First-principles data

cuprite Cu₂O, Hᵢ, μ_tot(q = +1) = 0 μB, μ_tot(q = 0) = 1 μB, q = 0 in a metastable atomic configuration; DD-r²SCAN (remark: such values missed their lab check); vertical optical ionization energy, electron to the conduction band, initial charge state 0 1.54 eV; photon energy of vertical emission on hole capture at charge 0, if radiative 0.60 eV
c-Si, (Sn_Si–Nᵢ) defect complex, μ_tot(q = 0) = 1 μB, μ_tot(q = -1) = 0 μB, q = 0 in a metastable atomic configuration; HISS (remark: such values missed their lab check); vertical optical ionization energy, electron to the conduction band, initial charge state -1 0.35 eV; photon energy of vertical emission on hole capture at charge -1, if radiative 1.07 eV
ordered Hf₀.₅Zr₀.₅O₂ [Pc, #7], (W_Hf–Hᵢ) defect complex, μ_tot(q = -2) = 1 μB, μ_tot(q = -3) = 0 μB, q = -3 in a metastable atomic configuration; HISS (remark: such values missed their lab check); vertical optical ionization energy, electron to the conduction band, initial charge state -3 1.28 eV
rutile SnO₂, V_Sn, total magnetic moment 1 μB for q = -3 and 0 μB for q = -4; HISS (remark: an unsure charge correction; such values missed their lab check); vertical optical ionization energy, electron to the conduction band, initial charge state -4 2.30 eV; photon energy of vertical emission on hole capture at charge -4, if radiative 1.75 eV